Computed values

Within TASK, OsHBr2Cl4 [C2/m] is found to have a theoretical band gap Eg of 1.14 eV.

VMnPt4Al2 [P4mm] was studied in GGA-PBEsol, where its theoretical band gap Eg equals 0.00 eV.